Crystal & System & Functional & Si–Sb_LG distance (LG: leaving group) [Å] & Imaginary frequency magnitude [cm⁻¹] \\
\hline
third transition state in the aqueous cleavage of the Si-Sb bond of SiF3-SbH2 (a cluster model of antimony-doped silicon) by F⁻ & 3 further explicit waters, etchant at 1 mol/L, associative path; at this point: Si-Sb breaks & B3LYP-D4/C-PCM & 3.640 & 51 \\